First-principles data

Zn3P2O8 (space group C2/c) by r2SCAN+rVV10 -> formation energy -2.2 eV/atom [experimental value: Zn3P2O8 (phase not stated): formation enthalpy -2899.5 kJ/mol (298 K)]
Ti2In (space group P-3m1) by DFT (r2SCAN) -> formation energy -0.2 eV/atom
YCrB2O6 (space group R-3) by hybrid DFT (HSE06) -> formation energy -2.8 eV/atom
AlLiS2 (space group Pna2_1) by DFT (r2SCAN) -> formation energy -1.5 eV/atom
ZnZr2N (space group Cmcm) by DFT (r2SCAN) -> formation energy -1.1 eV/atom
VGdB4 (space group Pbam) by DFT (r2SCAN) -> formation energy -0.7 eV/atom
As2Te2S (space group R-3m) by r2SCAN+rVV10 -> formation energy 0.0 eV/atom
HfCs2S3 (space group Cmcm) by r2SCAN+rVV10 -> formation energy -1.8 eV/atom
Zn3PdBa (space group Imma) by DFT (r2SCAN) -> formation energy -0.4 eV/atom
Sm6SbO12 (space group R-3) by DFT (r2SCAN) -> formation energy -3.3 eV/atom